Crystal & System & Functional & In–As distance to the leaving group [angstrom] \\
\hline
intermediate of the aqueous In(OH)$_2$(H$_2$O)-AsH$_2$ + OH⁻ reaction (In–As cleavage, InAs cluster model) & 6 further explicit waters, etchant at 1 mol/L, hydrolysis; at this point: with the bond broken and no new group other than water on the metal & B3LYP-D4/C-PCM & 4.428 \\
first intermediate of In–As bond scission in In(OH)$_2$(H$_2$O)-AsH$_2$ (InAs cluster model) by HF in water & 6 further explicit waters, etchant at 1 mol/L, a path on which the metal first binds the new group; at this point: with the bond whole and no new group other than water on the metal & B3LYP-D4/C-PCM & 2.773 \\